First-principles data

Calculations on F5K2NaOTi [I4mm, tetragonal] with r2SCAN yield a ΔE_f of -3.31 eV per atom. With PET-OMAD-S (machine-learned potential), we obtain for zirconium(IV) telluride [C2/m, monoclinic] a bulk elastic modulus of 40 GPa. With r2SCAN, we obtain for hexagonal Li3P [P63/mmc] (at 9 GPa) a volume change of -14.61 %. Calculations on InPSi [R3m, rhombohedral] with PBEsol yield a theoretical minimum direct band gap of 0.784 eV. Calculations on Ga5Sb3Te3 [Pmm2, orthorhombic] with HSE06 yield a mass per unit volume of 5.399 g/cm³, a mean NN distance of 2.625 angstrom, a unit-cell parameter a of 4.285 angstrom, a b lattice parameter of 12.85 angstrom, a c of 6.124 angstrom and an average of the 4 shortest interatomic distances from the Ga site of 2.653 angstrom. Calculations on Ni3Au3Pd2 [C222] with optPBE-vdW yield an average volume per atom of 15.0 Å³/atom. With PBEsol, we obtain for K3NaN4Cl2 [Cm] (remark: without LO-TO splitting) a top zone-centre optical mode of 1892 cm-1. Calculations on O4SiSn [Cmmm, orthorhombic] (under an applied pressure of 10 GPa) with HSE06 yield an average volume per atom of 9.5 Å³/atom.